- wurtzite GaSb in P6₃mc, +3.6% biaxial strain in the (0001) plane: GGA-PBEsol ε_⊥ (normal to the (0001) plane) -1.466 %
- PbNbCSn in P3m1, at 3 GPa: PET-MAD-S 1.6 (machine-learned potential) mean atomic volume 20.4 Å³/atom
- Sn in P6₃/mmc, +0.8% biaxial strain in the (11-20) plane: PET-MAD-S 1.6 (machine-learned potential) elastic strain energy 1.086 meV per atom, average in-plane stress (tensile positive) 0.590 GPa
- Ca₄PSbO in Cmcm, Amm2 order with 78% unlike pairs: GGA-PBEsol electron effective mass m* 0.24 m₀
- ZnPbSn2O6 in Cm: GGA-PBE E_f -1.44 eV atom⁻¹
- SnSiO₄ in Imm2: GGA-PBE (remark: doubtful) E_f -2.02 eV atom⁻¹
- Pt₃ZrSi₂Ge₂ in Pm: r²SCAN E_f -0.53 eV atom⁻¹
- CaZrO3 in P4mm: r²SCAN theoretical energy band gap 4.05 eV
- SbGaSeTe2 in R3m: GGA-PBE density of states within about 0.2 eV of the Fermi energy 0.175 states/eV per atom
- CoNbS4, sheet: HSE ionization potential (IP) 6.11 eV
- Zn₂SnCuO₄ in C2/m: GGA-PBE density of states within about 0.2 eV of the Fermi energy 0.212 states/eV per atom
- NiPdSi₂ in P2₁/m: PET-OMat-S (machine-learned potential) mean atomic volume 13.7 Å³/atom